{"formula": "Ti2ON", "sg": "R-3m", "xc": "r2SCAN", "shear modulus of elasticity [GPa]": 139, "elastic modulus [GPa]": 353}
{"formula": "cadmium palladium telluride Cd15PdTe15", "sg": "Pc", "xc": "r2SCAN", "shear modulus of elasticity [GPa]": 14, "elastic modulus [GPa]": 37}
{"formula": "aluminum tungsten telluride AlW3Te6", "sg": "Imm2", "xc": "r2SCAN+rVV10", "shear modulus of elasticity [GPa]": 41, "elastic modulus [GPa]": 105}
{"formula": "potassium iridium boride KIr2B2", "sg": "I4/mmm", "xc": "r2SCAN", "shear modulus of elasticity [GPa]": 44, "elastic modulus [GPa]": 110}